Calculated properties

When a Hf atom (in Cl2Hf; bonded to 2 Cl, and to 3 Si of the surface) of reacted HfCl4 (split into Cl2Hf (on Si) and 2 × Cl (on Si)) on unpassivated silicon (100) in the p(2×2) tilted-dimer structure (coverage 0.85 per nm²) is calculated with r2SCAN ΔSCF on r2SCAN+rVV10 geometries (remark: not checked against measurements; other products may be lower; less sure for a transition metal in a compound), the initial-state term of ΔEB(Hf 4f7/2) relative to Hf attached to 4 Cl in HfCl4 gas is -0.70 eV.